nickel chromium oxide NiCrO₃ in R3̄, #148
functional: r2SCAN+U
largest atomic moment: 2.06 μB
size of the spin polarisation at Fermi level: 100 %

Sr2CuTiO5 in P4mm
functional: r2SCAN+U
density: 5.11 g/cm³
energy above competing phases: 66 meV/atom